Calculations on a neutral Sb vacancy (4-fold site) in K2NaInSb2 in Cmce (24-atom cell, from the pure elements) with DFT-r2SCAN yield a formation energy of 2.2 eV. Calculations on a neutral Pt-on-Sn antisite (site 2 of 3) in Ca2RhPt3Sn4 in P-4m2 (30-atom cell, from the pure elements) with rev-vdW-DF2 (remark: doubtful: it includes the strain energy of another functional's geometry) yield a formation energy of 0.1 eV. With r2SCAN+D4, we obtain for a neutral Sb interstitial in Al5P3Sb2 in Imm2 (50-atom cell, from the pure elements) (remark: doubtful: it includes the strain energy of another functional's geometry) a formation energy of 4.1 eV. Calculations on a neutral missing iridium atom (next to 10 Ir and 2 Nb) in Ir7Nb in Fm-3m (32-atom cell, Nb-rich growth conditions) with DFT-r2SCAN (remark: doubtful) yield a formation energy of 1.9 eV.